Within GGA-PBE, RuAl (space group R-3m) is found to have a c-axis resistivity scaling figure of merit (ρ0λ) of 5.759 10⁻¹⁶ Ω m².
Within GGA-PBE, KAg (space group #123) is found to have a c-axis resistivity scaling figure of merit (ρ0λ) of 58.55 10⁻¹⁶ Ω m².
Within GGA-PBEsol, RuTi (space group #166) is found to have a c-axis resistivity scaling figure of merit (ρ0λ) of 14.58 10⁻¹⁶ Ω m².